DFT results

Q: What does HISS give for C substituting for O near the a-HfO$_{2}$/a-In$_{2}$O$_{3}$ interface (6.4 Å into the a-In$_{2}$O$_{3}$ from interface 1) (remark: one site in one model; one charge is only metastable; includes a wider rearrangement of the stack; an unsure charge correction; its depth differs with its charge; the same calculation in HSE06 missed its lab check)?
A: The ε(+6/+5) − E$_{VBM}$, a-In$_{2}$O$_{3}$ is 5.93 eV and the ε(+6/+4) − E$_{VBM}$, a-In$_{2}$O$_{3}$ is 3.79 eV.